DFT results

gaseous Sc(NH2)(OEt)2⁺ (doublet, cation of: amidodiethoxoscandium) was studied in ωB97X-D3(BJ), where its Hirshfeld charge on the Sc atom equals 0.94 e, its Hirshfeld charge on the amido ligand equals 0.33 e, its Hirshfeld charge on each ethoxo ligand equals -0.13 e, its Hirshfeld spin population on the Sc atom equals 0.04, its Hirshfeld spin population on the amido ligand equals 0.95 and its Hirshfeld spin population on each ethoxo ligand equals 0. Within ωB97X-D3(BJ), gaseous ScEt2(NH2)⁻ (doublet, rearranged, anion of: amidodiethylscandium) is found to have a Hirshfeld charge on the Sc atom of 0.11 e and a Hirshfeld spin population on the Sc atom of 0.90.